DFT results

r2SCAN gives the tetragonal Ga3Ti2 (110) surface [P4/m] (13.2 Å slab) a surface energy of 2.11 J/m². vdW-DF3-opt2 gives the orthorhombic CuLaO3 (110) surface [Pbcm] (7.6 Å slab) a calculated smallest direct gap of 0.632 eV.